[MACE-MPA-0+D3(BJ) (machine-learned potential)] ordered WS0.5Se1.5 (C2/m), +3% biaxial strain parallel to (100), zero out-of-plane strain: strain energy = 27.04 meV/atom, average of the two in-plane principal stresses (tension taken as positive) = 6.816 GPa
[PET-OMAD-S+D3(BJ) (machine-learned potential)] ordered GaSe0.25S0.75 (P3m1): formation enthalpy = -0.67 eV per atom